| Crystal | Symmetry | Case | Method | Result |
|---|---|---|---|---|
| tin zinc selenide (SnZnSe2) | R3m, rhombohedral | - | LDA | electron effective mass 0.33 electron masses |
| 6H-ZnS | P63mc | (10-10) surface, 4.4 Å film | GGA-PBE | mean distance to the nearest neighbour 2.199 Å; distance between the film's outermost nuclei 3.959 Å; shortest distance between two atoms 2.084 Å |
| hexagonal sodium antimonide | P63/mmc, hexagonal | Pb-on-Na substitution (11-fold site), site fraction 1/18 | HSE06@PBE | net spin moment of the cell 1 μB; largest spin moment on one atom 0.118 μB |
| In3Ga3SbAs5 | Cm | - | GGA-PBEsol | longitudinal speed of sound in a polycrystal 4.227 km/s; transverse speed of sound in a polycrystal 2.347 km/s; elastic Debye temperature 261.6 K |
| intermetallic Co2AgCu | P4mm, tetragonal | (1 1 0) surface plane, 7.6 Å thick film | EAM (force field) | surface energy 1.47 J/m² |
| lead tin selenide (Pb4SnSe5) | R-3m, rhombohedral | (11-20) surface plane, 4.3 Å thick film | r²SCAN | calculated smallest direct gap 1.667 eV |
| AsGa3PSb | Imm2, orthorhombic | Cd-on-Ga substitution (next to 2 P and 2 Sb), site fraction 1/15 | GGA-PBEsol | calculated gap between filled and empty levels 0.000 eV |
| K3NaTe2O6 | P-3 | - | GGA-PBEsol | volume 18.1 Å³ per atom |